{"formula": "Ru8Ge", "sg": "No. 12", "xc": "DFT (PBEsol)", "remark": "doubtful: it relaxed to a cell whose proportions differ from the given one's by over 8%", "density of states N(E) averaged over approximately E_F ± 0.4 eV [states/eV per atom]": 0.907}